Calculated properties

- HfZrSn2S8 (space group C222): PBEsol (remark: doubtful: the cell and its end members may not have kept one structure) energy of mixing from ZrSnS4 and HfSnS4 in the I-4m2 structure -0.253 meV/atom